Ba2HfSnO6 (Fm-3m) by G₀W₀@r2SCAN (with r2SCAN's spin-orbit coupling added) -> smallest direct bandgap in single-shot GW (G₀W₀) with spin–orbit effects 6.35 eV, computed offset of the smallest direct gap above the band gap in G0W0 with SOC 0.00 eV